DFT results

Crystal, Symmetry, Functional, Result
Al3CdLa2, "R-3m, No. 166", GGA-PBEsol, density 5.80 g/cm³; states at Fermi level 0.52 per eV per atom
cesium strontium chloride, "Imma, No. 74", r²SCAN, density 3.04 g/cm³; energy above competing phases 1 meV/atom; cohesive energy 3.91 eV/atom
potassium tetraselenotungstate, "Fd-3m, No. 227", r²SCAN, density 1.70 g/cm³; energy above competing phases 121 meV/atom; cohesive energy 3.68 eV/atom
BLiNa2O3, "P2_1/m, No. 11", r²SCAN, density 1.95 g/cm³; energy above competing phases 47 meV/atom; cohesive energy 4.83 eV/atom